MgMn2P2O8F2 (P1) by BEEF-vdW → highest spin moment of any atom 3.702 μB